DFT results

formula; space group; case; theory; remark; result; experiment
rhombohedral cadmium metastannate; -; -2.4% uniaxial strain along [1-100]; hybrid DFT (HSE06); -; "computed smallest direct gap 2.889 eV; energy relative to the unstrained cell 4.319 meV/atom; uniaxial stress, positive in tension -4.395 GPa"; unstrained CdSnO3 (ilmenite, R-3): band gap = 3.07 eV
HfPtS3Te; P3m1; -; hybrid DFT (HSE06); -; computed smallest direct gap 1.637 eV; -
NaLiGeTeO6; R3, rhombohedral; +2% biaxial strain in the (0001) plane; hybrid DFT (HSE06); -; "computed smallest direct gap 4.998 eV; hole mass (harmonic mean over directions) 4.648 m_e; energy relative to the unstrained cell 9.618 meV/atom; mean in-plane stress, positive in tension 6.672 GPa"; -
CH7N7O4; Pc; -; HSE06+D3(BJ); doubtful: the cell isn't fully relaxed; "computed smallest direct gap 4.153 eV; hole mass (harmonic mean over directions) 5.166 m_e"; -